At the r²SCAN with HSE06 band edges level, LaZnPO in P4/nmm shows a p-type pinning level above the valence band edge of 0.01 eV and a depth of the n-type pinning level below EC of 0.03 eV.
According to DFT (r2SCAN), the (100) surface of Ag3PO4 in P-43n (ending in half a plane of Ag over 2 O) has a surface formation energy of 0.5 J/m².
At the r²SCAN+rVV10 with HSE06 band edges level, a H(i) center in orthorhombic Na2PbI4 in Cmmm, No. 65 (remark: further charges may be stable) shows a charge-state transition level (-/+) referenced to the VBM of 1.64 eV and a charge-state transition level (-/+) under the CBM of 1.93 eV.
At the DFT (r2SCAN) level, antifluorite dirhodium phosphide (110) (outermost layer Rh2P, subsurface Rh2P) shows a mean tensile surface stress (τ11 + τ22)/2 of 2.6 N/m.
According to r²SCAN with HSE06 band edges, a Mg(Cu) center in orthorhombic SrCu2GeSe4 in Ama2, No. 40 (growth conditions giving the lowest defect formation energy) has a defect formation energy at the valence band maximum (q = +1) of 0.05 eV, a defect formation energy at the valence band maximum (q = -1) of 3.04 eV and a defect formation energy at the valence band maximum (q = -2) of 5.06 eV.
At the r²SCAN with HSE06 band edges level, a v(O) center in orthorhombic BaNdGaO4 in P2_12_12_1, No. 19 (Wyckoff site 4a, x = 0.24, y = 0.45, z = 0.3) (remark: further charges may be stable; 4f levels left out) shows a charge-state transition level (0/2+) referenced to the VBM of 3.19 eV and a charge-state transition level (0/2+) under the CBM of 2.28 eV.
At the r²SCAN with HSE06 band edges level, a H(i) center in monoclinic Tm4O4(BO3)Cl in P2_1/c, No. 14 (remark: 4f levels left out) shows a charge-state transition level (-/+) referenced to the VBM of 3.60 eV and a charge-state transition level (-/+) under the CBM of 2.93 eV.
According to DFT (r2SCAN), a random substitutional alloy of Cu2Hg0.75Mn0.25SiSe4 in Pmn2_1, No. 31 has a mixing enthalpy ΔH_mix of 0.9 meV/atom, an interaction parameter Ω of 0.039 eV per shared site, a net magnetic spin moment μ_spin of 0.00 μB per atom, a ρ_calc of 5.91 g/cm^3 and a relative excess volume V^E/V_Vegard of 0.0 %.